| Compound | Space group | Functional | Result | measured |
|---|---|---|---|---|
| IrLa3O7 | Cmcm | r2SCAN+rVV10 | net magnetization 0.00 μB per atom | - |
| EuOCl (europium(III) oxychloride) | R-3m | r2SCAN | density 5.37 g/cm^3; E_compound − E_competing phases 28 meV per atom; cohesion energy 4.97 eV/atom | EuOCl (P4/nmm): density 6.42 g/cm³ |